Calculated properties

DFT-HSE06 run on Ge3Bi2S6 (R3m) finished: N(E) within ~0.4 eV of E_F = 0.146 states/eV per atom
r²SCAN+SOC run on Mg2Ca7SrBa2 (I4mm) finished: N(E) within ~0.4 eV of E_F = 1.111 states/eV per atom
DFT-PBEsol run on Ga4InCuO8 (F-43m) finished: N(E) within ~0.4 eV of E_F = 0.488 states/eV per atom, polycrystalline shear modulus in the Voigt-Reuss-Hill approximation = 53.22 GPa, E_Hill = 144.9 GPa, C11 = 225.7 GPa, C12 = 147.8 GPa, C44 = 65.62 GPa
optPBE-vdW run on AgCoHf4 (P4/mmm) finished: N(E) within ~0.4 eV of E_F = 0.699 states/eV per atom, spin polarization around the Fermi energy = -6.52 %, largest atomic spin magnetic moment = 0.589 μ_B
DFT-HSE06 run on AlB2-type TiB2 (P6/mmm) finished: N(E) within ~0.4 eV of E_F = 0.114 states/eV per atom
DFT-r2SCAN run on TaNbCo4Al6 (I4/mmm), on the lattice of TaNbRh4Al6 finished: N(E) within ~0.4 eV of E_F = 0.477 states/eV per atom, spin polarization around the Fermi energy = 5.79 %, largest atomic spin magnetic moment = 0.803 μ_B
DFT-HSE06 run on Cu2Ge4SbAs5 (Cm) finished: N(E) within ~0.4 eV of E_F = 0.106 states/eV per atom, formation energy referenced to the Imm2 phases of CuGe2As3 and CuGe2Sb3 = 22.48 meV atom⁻¹
v2-sregTM run on Nb4S3Se5 (P3m1), -1.2% axial strain in the [1-100] direction finished: N(E) within ~0.4 eV of E_F = 0.718 states/eV per atom
EV93 run on InB5Sb6 (P3m1) finished: N(E) within ~0.4 eV of E_F = 0.227 states/eV per atom
mBEEF run on Ir3Fe (Fmmm) finished: N(E) within ~0.4 eV of E_F = 0.746 states/eV per atom, spin polarization around the Fermi energy = 5.04 %, largest atomic spin magnetic moment = 3.094 μ_B
DFT-HSE06 run on V3Mo3Al2C4 (P-3m1) finished: N(E) within ~0.4 eV of E_F = 0.494 states/eV per atom
optB88-vdW run on AlB2-type YB2 (P6/mmm) finished: N(E) within ~0.4 eV of E_F = 0.336 states/eV per atom
r²SCAN+D3(BJ) run on Nb2SeS3 (P-3m1) finished: N(E) within ~0.4 eV of E_F = 0.513 states/eV per atom, max. Γ phonon freq. (computed cell) = 386.4 cm⁻¹, formation energy referenced to the P-3m1 phases of NbSe2 and NbS2 = -0.563 meV atom⁻¹
rVV10 run on NbPt3S6Se2 (P3m1) finished: N(E) within ~0.4 eV of E_F = 0.281 states/eV per atom
DFT-HSE06 run on Pd3V (P4/mmm) finished: N(E) within ~0.4 eV of E_F = 0.695 states/eV per atom, max. Γ phonon freq. (computed cell) = 268.9 cm⁻¹
DFT-r2SCAN run on GaAl2Ni3Fe3Ta3 (Imm2) finished: N(E) within ~0.4 eV of E_F = 0.307 states/eV per atom, spin polarization around the Fermi energy = 39.85 %, largest atomic spin magnetic moment = 1.467 μ_B, formation energy referenced to the F-43m phases of TaFeNiAl and TaFeNiGa = -0.722 meV atom⁻¹